First-principles data

formula; symmetry; case; lab value; functional; remark; result
LiZrPdAl; F-43m; Mg-on-Li substitution, 1 in 8; -; PET-OMAD-S (machine-learned potential); -; substitution energy E_sub 0.63 eV
Sr8BiSb5; I-4; neutral Sb vacancy defect (site 2 of 2), 28-atom cell, from the pure elements; -; PET-OMat-S (machine-learned potential); -; E_form 0.67 eV
Zr3NbN4; R-3m; -; -; r2SCAN+rVV10; -; average DOS within approximately ±0.2 eV of the Fermi level 0.362 states/eV per atom
Sc3RhIn3Sn2; P-62m; (10-10) surface, 12.7 Å film; -; rev-vdW-DF2; doubtful: it includes the strain energy of another functional's geometry; surface energy γ 0.84 J/m2
Mn2AuN; R-3m; (11-20) surface plane, 4.3 Å film; -; HSE06 hybrid DFT; -; calculated band gap 0.00 eV
K2PtSb2; Cmcm; -; -; PET-OMat-S (machine-learned potential); -; cell volume per atom 33.6 Å³/atom
CaSn2; R-3m; -; -; PET-OMat-S (machine-learned potential); -; bulk modulus B0 33 GPa
Zr2ZnIn; P4/mmm; -; -; r2SCAN+SOC; -; average DOS within approximately ±0.4 eV of the Fermi level 0.781 states/eV per atom
silver sulphite; P21/c; (001) surface plane, 4.7 Å film; bulk Ag2SO3 (P21/c): optical gap = 3.31 eV (powder, UV-vis diffuse reflectance); HSE06 hybrid DFT; -; calculated band gap 3.61 eV
RbSb; P212121; Pb substituting for Sb (7-fold site), 1 in 16; undoped RbSb (P212121): band gap = 0.88 eV; HSE06 hybrid DFT; -; "calculated largest eigenvalue gap in the neighborhood of the Fermi level 0.600 eV; calculated HOMO-LUMO energy gap ΔEHL 0.600 eV; total spin moment per cell 1 μB; maximum local spin moment 0.268 μB"
MgZr3N4; I4/mmm; (100) surface, 9.0 Å film; -; r2SCAN meta-GGA; doubtful; E_vac − EF 2.13 eV
Sc4Pt2PdAg; R-3m; Zr substituting for Sc (8-fold site), 1 in 16; -; PET-OMAD-S (machine-learned potential); -; substitution energy E_sub 0.58 eV